[r2SCAN] rock-salt SiC, (001) face, d_slab = 12.2 Å: work function = 4.63 eV; vs measured: SiC (phase not stated): work function 3.5 eV (effective Richardson value, thermionic emission)
[LDA] MgZn2S3 [#8], (010) face, d_slab = 5.7 Å: surface energy = 0.71 J/m²
[SevenNet-l3i5 (machine-learned potential)] CaIrS3 [Cmcm]: volume = 19.0 Å³ per atom
[PBEsol] NaLiTa2O6 [#146], titanium substitutional on tantalum (site 2 of 2), site fraction 1/8: largest spin moment on one atom = 0.124 μB
[RPBE] rutile HfO2 [#136], (001) face, d_slab = 6.4 Å (remark: doubtful: it includes the strain energy of another functional's geometry): surface energy = 1.38 J/m²
[PBE] GaP [#166], (0001) face, d_slab = 12.6 Å (remark: doubtful: it includes the strain energy of another functional's geometry): surface energy = 1.51 J/m²; vs measured: GaP (zinc-blende, F-43m): surface energy 1.9 J/m² ((110) face)
[PBEsol] chalcopyrite AgInSe2, (110) face, d_slab = 8.6 Å: ionization energy = 5.62 eV
[PBE] YAlSi [#63], (100) face, d_slab = 4.0 Å: density of states within about 0.2 eV of the Fermi level = 0.484 states/eV per atom
[PBE] TaS2, neutral sulfur vacancy in a sheet, 36-atom simulation cell, biaxially strained in-plane by +4% (remark: doubtful: the moment doesn't fit the electron count, so bands are partly filled on this k-mesh): net spin moment of the cell = 1.228 μB, largest spin moment on one atom = 0.093 μB
[optB88-vdW] ZrTaSi2 [#166], neutral hydrogen interstitial defect, supercell size: 28 atoms: density of states within about 0.4 eV of the Fermi level = 0.490 states/eV per atom
[PBE+D3(BJ)] 1T-TiSe2 [P-3m1], under -3.6% of biaxial strain in the (0001) plane: density of states within about 0.4 eV of the Fermi level = 0.352 states/eV per atom
[r2SCAN] tetragonal YOCl [#129], (100) face, d_slab = 9.8 Å: ionization energy = 6.22 eV